Formula; Space group; System; Method; Remark; Result; experiment
Ba4 Ga1; #87; -; GGA-PBEsol; -; lowest optical phonon at the zone centre (negative if imaginary) 47.00 cm⁻¹; -
HgCdSTe; R3m; -; SG4; -; lowest optical phonon at the zone centre (negative if imaginary) 23.66 cm⁻¹; -
Mo3Co3Ru2; Pmm2; -; r²SCAN; doubtful; lowest optical phonon at the zone centre (negative if imaginary) 65.50 cm⁻¹; -
Ca1 O6 Pb2 Zr1; #216; -; GGA-PBEsol; -; "lowest optical phonon at the zone centre (negative if imaginary) -220.6 cm⁻¹; mean electronic relative permittivity 5.908; onset of strong absorption (10 per μm) 3.477 eV; reflectance at 589 nm 20.28 %; refractive index at 589 nm 2.639; extinction coefficient at 589 nm 0.000"; -
O2 Si1; #141; I41/amd starting geometry; GGA-PBEsol; -; "lowest optical phonon at the zone centre (negative if imaginary) -29.05 cm⁻¹; mean electronic relative permittivity 1.890; long-wavelength refractive index (mean over directions) 1.375; birefringence (extraordinary less ordinary index) -0.003"; "O2 Si1 (phase not stated): electronic permittivity 2.37; O2 Si1 (quartz): refractive index 1.544 (white light); O2 Si1 (quartz, P3121): size of the birefringence 0.009 (approximate value)"
Ag4 Al5; #2; -; MACE-MPA-0 (machine-learned potential); -; lowest optical phonon at the zone centre (negative if imaginary) 61.24 cm⁻¹; -
TiMnIrPt; Pmmm; -; MACE-MPA-0 (machine-learned potential); -; lowest optical phonon at the zone centre (negative if imaginary) 106.7 cm⁻¹; -
Co9 Cu1 Sn2; #164; -; MACE-MPA-0 (machine-learned potential); -; lowest optical phonon at the zone centre (negative if imaginary) 59.01 cm⁻¹; -
Co1 Cu1 Nb4 W2; #166; -; GGA-PBEsol; -; lowest optical phonon at the zone centre (negative if imaginary) 97.48 cm⁻¹; -
C12H4N2O2; #2; -; rVV10; -; lowest optical phonon at the zone centre (negative if imaginary) 26.98 cm⁻¹; -
Al1 Li1 S2; #122; -; HSE; -; lowest optical phonon at the zone centre (negative if imaginary) 138.3 cm⁻¹; -
BaGe5; P6/mmm; -; MACE-MPA-0 (machine-learned potential); -; lowest optical phonon at the zone centre (negative if imaginary) 45.95 cm⁻¹; -
Cr7 Sn1; #200; -; MACE-MPA-0 (machine-learned potential); -; lowest optical phonon at the zone centre (negative if imaginary) 100.5 cm⁻¹; -
Se1 Ti3; #63; -; MACE-MPA-0 (machine-learned potential); -; lowest optical phonon at the zone centre (negative if imaginary) 92.62 cm⁻¹; -
Y3Fe5O12 garnet; -; -; r²SCAN; -; lowest optical phonon at the zone centre (negative if imaginary) 95.92 cm⁻¹; -
As1 C1 Hf2; #194; -; optPBE-vdW; -; lowest optical phonon at the zone centre (negative if imaginary) 75.78 cm⁻¹; -
Cr3 Ta5; #123; -; PET-OMat-S (machine-learned potential); -; lowest optical phonon at the zone centre (negative if imaginary) 38.97 cm⁻¹; -
Al4 Mg1 Pt5; #123; -; GGA-PBEsol; -; lowest optical phonon at the zone centre (negative if imaginary) 42.98 cm⁻¹; -
Cd1 K1 O2 Rb1; #107; -; MACE-MPA-0+D3(BJ) (machine-learned potential); -; lowest optical phonon at the zone centre (negative if imaginary) 63.47 cm⁻¹; -
C5H8F4N2O; C2/c; -; r2SCAN+rVV10; -; lowest optical phonon at the zone centre (negative if imaginary) 17.97 cm⁻¹; -
Al2 Li1 Na1 Se4; #121; -; GGA-PBEsol; -; "lowest optical phonon at the zone centre (negative if imaginary) 68.50 cm⁻¹; mean electronic relative permittivity 4.869; long-wavelength refractive index (mean over directions) 2.207"; -
C4H6N4O4; #148; at p = 2 GPa; r2SCAN+D3(BJ); -; lowest optical phonon at the zone centre (negative if imaginary) 50.22 cm⁻¹; -
At2 Cl2 Cs2 Sn1; #139; -; GGA-PBEsol; -; lowest optical phonon at the zone centre (negative if imaginary) 19.88 cm⁻¹; -
Au1 Cd1 Sb1; #186; -; GGA-PBEsol; -; lowest optical phonon at the zone centre (negative if imaginary) 38.34 cm⁻¹; -
Hf1 S6 Zr2; #164; -; MACE-MPA-0 (machine-learned potential); -; lowest optical phonon at the zone centre (negative if imaginary) 42.35 cm⁻¹; -
Ba1 Bi2 O6 Sr2; #139; -; r2SCAN+D3(BJ)-ATM; -; "lowest optical phonon at the zone centre (negative if imaginary) -63.26 cm⁻¹; mean electronic relative permittivity 5.359; long-wavelength refractive index (mean over directions) 2.315"; -
Ag1 Al6 Cu2 Pt1; #156; -; PET-OMat-S (machine-learned potential); -; lowest optical phonon at the zone centre (negative if imaginary) 61.13 cm⁻¹; -
Ba1 Li4 Y4; #139; -; GGA-PBEsol; -; lowest optical phonon at the zone centre (negative if imaginary) -68.03 cm⁻¹; -
As1 Ga2 In8 P1 Sb8; #21; -; MACE-MPA-0 (machine-learned potential); -; lowest optical phonon at the zone centre (negative if imaginary) 37.89 cm⁻¹; -
C4H4As8; P21/c; -; rVV10; -; lowest optical phonon at the zone centre (negative if imaginary) 30.56 cm⁻¹; -
CuCr2IO6; R3; -; CHGNet 0.3.0 (machine-learned potential); -; lowest optical phonon at the zone centre (negative if imaginary) -98.75 cm⁻¹; -
Cu3 Ga8 Ir1; #221; -; GGA-PBEsol; -; lowest optical phonon at the zone centre (negative if imaginary) 83.70 cm⁻¹; -